{"formula": "MgZnO2", "sg": "Pmc21, No. 26", "case": "Al_Mg center, alloy with an ordered atomic arrangement", "xc": "HSE06", "minimum Al–O interatomic distance in charge state +1 [angstrom]": 1.79, "magnitude of the Al displacement from its lattice site for defect charge +1 [angstrom]": 0.02}